DFT results

## α-Al2O3 (R-3c), Nb on Al's site, net spin 2 μB at charge 0 and 3 μB at charge -1
HSE06 results
remark: such values missed their lab check
emission linewidth at 0 K for hole capture by the -1 charge state: 0.74 eV